DFT results

OH-terminated amorphous HfO₂ (6.7 OH nm⁻²), tetrakis(ethylmethylamido)hafnium adsorbed on a full inhibitor layer of (dimethylamino)trimethylsilane (bound by SiMe3(NMe2) + H* → SiC3H9* + C2H7N; 2.5 per nm²), A = 1.19 nm², P = 10 Pa by transition-state theory on optB88-vdW//r²SCAN+rVV10 (remark: not checked against measurements; one patch of a glass that a learned potential made; with estimated vibrations) => base-10 logarithm of the equilibrium fractional coverage of the intact adsorbate at 250 °C, without reactions -4.9
InP (F4̄3m), Na interstitial at a (110) APB, after a lateral shift from the ideal structure, charge state +1 by HSE06 on r²SCAN geometries (remark: not checked against measurements; the reference site may not be converged) => segregation energy at the lowest-energy site in the fault (negative = bound) 0.156 eV, ΔE_seg (most favorable site near the fault, negative = segregation favored) 0.076 eV